When rhombohedral molybdic anhydride (MoO3) in R3c, no. 161 is calculated with r2SCAN, the field gradient Vzz (Mo) is 5.15 ×10²¹ V/m², the field gradient's asymmetry (Mo) is 0.01, the quadrupole coupling size (Mo) is 2.74 MHz, the highest NQR line (Mo) is 0.822 MHz, the field gradient Vzz (O) is 3.25 ×10²¹ V/m² and the field gradient's asymmetry (O) is 0.63.
We ran r2SCAN on monoclinic Mg2NiSn2 in C2/m, no. 12 and found that its field gradient Vzz (Ni) is -2.16 ×10²¹ V/m², its field gradient's asymmetry (Ni) is 0.05, its quadrupole coupling size (Ni) is 8.47 MHz and its highest NQR line (Ni) is 4.24 MHz.
We ran r2SCAN on trigonal ScHf3N2 in P-3m1, no. 164 and found that its field gradient Vzz (Sc) is -0.21 ×10²¹ V/m², its field gradient's asymmetry (Sc) is 0.00, its quadrupole coupling size (Sc) is 1.10 MHz, its highest NQR line (Sc) is 0.236 MHz, its field gradient Vzz (Hf) is -2.40 ×10²¹ V/m² and its field gradient's asymmetry (Hf) is 0.81.
When orthorhombic Cs2LiLuAs2 in Ibam, no. 72 is calculated with r2SCAN+rVV10, the field gradient Vzz (As) is 7.90 ×10²¹ V/m², the field gradient's asymmetry (As) is 0.36, the quadrupole coupling size (As) is 59.4 MHz and the highest NQR line (As) is 30.3 MHz.